Calculated properties

* bare Cu(111), surface Cu atom (bonded to 9 Cu, and to O of the adsorbate; 0.1 Å above the adsorbate-free surface's top heavy atom) beside intact adsorbed acetic acid, coverage 1.14 per nm²: RPBE ΔSCF on r2SCAN+rVV10 geometries Cu 2p3/2 core-level binding energy relative to EF (calibrated against one experimental peak) 932.46 eV, Cu 2p3/2 chemical shift referenced to the substrate's own Cu 2p3/2 line -0.35 eV